First-principles data

r2SCAN+rVV10 gives antimony-121 Mössbauer spectra of RuSb2Te in Immm, no. 71 an average Mössbauer isomer shift (IS) referenced to InSb of -0.30 mm/s.

DFT (r2SCAN) predicts that Zr2CoAl3 in R-3m, no. 166 has a magnetization M of 0.00 μ_B/atom.

r2SCAN+U+rVV10 predicts that KCuMoCl6 in C2/c has an antiferromagnetic transition temperature of 35 K, a mean-field critical temperature of 141 K, a Curie-Weiss temperature θCW of -77 K, a spin-wave bandwidth of 74 meV, a maximum magnon velocity of 8.4 km s⁻¹ and a lowest spin-wave speed c_min of 0.60 km s⁻¹.

DFT (r2SCAN) gives Ho2Al in Pnma a Bader volume averaged over Ho sites of 21.3 Å³ and a Bader volume averaged over Al sites of 34.6 Å³.

DFT (r2SCAN) predicts that NiRhS4 in P21/c, no. 14 has an average net Bader charge per Ni atom of 0.71 e, an average net Bader charge per Rh atom of 0.51 e and an average net Bader charge per S atom of -0.31 e.

DFT (r2SCAN) gives K2BaCu(NO2)6 in Fmmm, no. 69 a first-order pressure coefficient of the electronic gap of -39.3 meV/GPa, a calculated band-gap deformation potential dE_g/d ln V of 1.19 eV, a calculated dE_g^dir/d ln V of 1.12 eV, a logarithmic volume derivative of the magnetic moment of 0.00 and a bulk modulus of 30.3 GPa.

r2SCAN+U shifted to the HSE06 gap predicts that Nd2CoPtO6 in P21/c has a long-wavelength refractive index of 2.32, an ion-clamped dielectric constant of 5.36, a n at 589 nm of 2.41, a Δn(λ → ∞) of 0.042, a birefringence at 589 nm of 0.048 and a Vd of 18.

r2SCAN+rVV10 predicts that C9H19NO7 in P1, no. 1 has a calculated Eg^dir of 5.28 eV.